Compound & Space group & Case & Method & Remark & Result \\
\hline
HfCuSn & P6$_{3}$mc & -2% uniaxial strain along [1-100] & MACE-MPA-0 (machine-learned potential) & - & strain energy 3.959 meV/atom; longitudinal stress in uniaxial tension (+) or compression (−) -3.450 GPa \\
In$_{4}$AlAs$_{4}$Sb & R3m & +1.5% shear strain between [1-100] and [11-20] & GGA-PBEsol & - & strain energy 0.572 meV/atom; tangential stress 0.440 GPa \\
CrB-type YGe & - & -3.6% uniaxial strain along [100] & GGA-PBEsol & doubtful & strain energy 11.17 meV/atom \\
Ca$_{4}$PCl$_{5}$ & C2/m & -1% uniaxial strain along [100] & GGA-PBEsol & - & strain energy 0.563 meV/atom; longitudinal stress in uniaxial tension (+) or compression (−) -0.683 GPa \\
aluminium nitride & - & +3.38% shear strain between [0001] and [11-20] & optB88-vdW & - & strain energy 4.393 meV/atom; tangential stress 3.956 GPa \\
stannite-type Cu$_{2}$CdSiTe$_{4}$ & - & -2% uniaxial strain along [100] & GGA-PBEsol & - & strain energy 1.372 meV/atom; longitudinal stress in uniaxial tension (+) or compression (−) -0.787 GPa \\
h-boron nitride & - & -2.4% biaxial strain in the (0001) plane & LDA & - & strain energy 39.60 meV/atom; average in-plane stress (tensile positive) -31.29 GPa \\
orthorhombic magnesium silicon nitride & Pna2$_{1}$ & +2.25% biaxial strain in the (100) plane & MS-PBEl & - & strain energy 11.16 meV/atom; average in-plane stress (tensile positive) 7.645 GPa \\
YScInN$_{3}$ & P3m1 & -2% biaxial strain in the (0001) plane & r²SCAN & - & strain energy 14.61 meV/atom; average in-plane stress (tensile positive) -9.092 GPa \\
HfZr3Se6Te2 & P3m1 & +1.5% biaxial strain in the (0001) plane & r2SCAN+D3(BJ) & - & strain energy 4.204 meV/atom; average in-plane stress (tensile positive) 1.665 GPa; DOS near E$_{F}$ (about ±0.4 eV) 0.180 states/eV per atom \\
Ta$_{2}$MoSe$_{4}$Te$_{2}$ & P3m1 & -3.6% uniaxial strain along [11-20], other dimensions held & rVV10 & doubtful & strain energy 13.44 meV/atom \\
NiAs-type BaO & P63/mmc & +1.2% uniaxial strain along [1-100] & SCAN & - & strain energy 0.649 meV/atom; longitudinal stress in uniaxial tension (+) or compression (−) 0.926 GPa \\
SrCa$_{3}$S$_{4}$ & P4/mmm & -0.75% uniaxial strain along [110] & PET-OMat-S (machine-learned potential) & - & strain energy 0.485 meV/atom; longitudinal stress in uniaxial tension (+) or compression (−) -0.861 GPa \\
FePt2Ni & P4/mmm & -2.25% uniaxial strain along [001], other dimensions held & MACE-MPA-0 (machine-learned potential) & - & strain energy 5.355 meV/atom; longitudinal stress in uniaxial tension (+) or compression (−) -6.093 GPa \\
L12 TiCo$_{3}$ & Pm-3m & -3.6% biaxial strain in the (111) plane & MACE-MPA-0 (machine-learned potential) & - & strain energy 41.08 meV/atom; average in-plane stress (tensile positive) -17.06 GPa \\
B3 beryllium telluride & - & -0.5% uniaxial strain along [001] & vdW-DF3-opt2 & - & strain energy 0.206 meV/atom; longitudinal stress in uniaxial tension (+) or compression (−) -0.389 GPa \\
AlSnTe$_{3}$ & P-31m & +2% biaxial strain in the (0001) plane, other dimensions held & rVV10 & - & strain energy 7.920 meV/atom; average in-plane stress (tensile positive) 1.817 GPa \\
Cu$_{2}$AlBS$_{4}$ & I-4 & -0.8% biaxial strain in the (001) plane & SevenNet-0 (machine-learned potential) & - & strain energy 0.739 meV/atom; average in-plane stress (tensile positive) -0.908 GPa \\
HfSnO$_{4}$ & I-4m2 & +1.6% biaxial strain in the (110) plane & r²SCAN & - & strain energy 3.958 meV/atom; average in-plane stress (tensile positive) 3.018 GPa \\
FeSeS & Pmn21 & +1.5% shear strain between [010] and [001] & revTPSS & - & strain energy 1.389 meV/atom; tangential stress 2.008 GPa \\
Mg$_{2}$CuAlSe$_{4}$ & I-42m & +1.5% biaxial strain in the (100) plane & SOGGA & - & strain energy 1.702 meV/atom; average in-plane stress (tensile positive) 0.783 GPa \\
Ga4Se3S5 & P1 & +2.4% biaxial strain in the (001) plane & r²SCAN & - & strain energy 4.120 meV/atom; average in-plane stress (tensile positive) 1.182 GPa \\
Al$_{3}$P$_{2}$As & I-4m2 & +0.5% biaxial strain in the (110) plane & GGA-PBEsol & - & strain energy 0.368 meV/atom; average in-plane stress (tensile positive) 0.585 GPa \\
Be$_{2}$Al$_{2}$Si$_{2}$P$_{5}$N & P1 & -3.6% uniaxial strain along [100], other dimensions held & SevenNet-l3i5 (machine-learned potential) & - & strain energy 7.387 meV/atom; longitudinal stress in uniaxial tension (+) or compression (−) -4.181 GPa \\